| Compound | Symmetry | System | Theory | Remark | Result |
|---|---|---|---|---|---|
| Si-I | - | C_i-O_i, charge +1, Cs symmetry, local vibrational mode: the 3rd highest of 4 | HSE06 at r²SCAN's lattice | - | harmonic vibrational frequency (64-site supercell, single k-point) 744 1/cm |
| alpha-quartz SiO2 | P3221 | B on Si's site next to P on Si's site, charge +1, C1 symmetry, local vibrational mode: the highest of 2, in a phonon gap | PBEsol at r²SCAN's lattice | its lab check passed, but had no case like this | harmonic wavenumber 1013 1/cm |